First-principles data

A (110)-oriented surface of cubic Mg2AgAl (Fm-3m, #225) was studied in r²SCAN, where its workfunction equals 3.97 eV.
Within py-sc-fermi, on r2SCAN's energies with HSE06's band edges, cubic BaZrO3 (put: acceptor, on: cation, density: 19, kelvin: 700, level: hse06-edges) is found to have a log₁₀ of the hole density p (cm⁻³) at 700 K of 13.5 and an electron chemical potential at 700 K measured from the top of the valence band of 1.07 eV.
Within HSE, monoclinic Ca2TaN3 (C2/c, #15) is found to have a calculated smallest valence-to-conduction band separation at the same k-point of 3.64 eV and a calculated band-gap energy (incl. SOC) of 3.60 eV.
Within r²SCAN, a (311)-oriented surface of MgCu2-type ErAl2 is found to have a workfunction of 3.71 eV.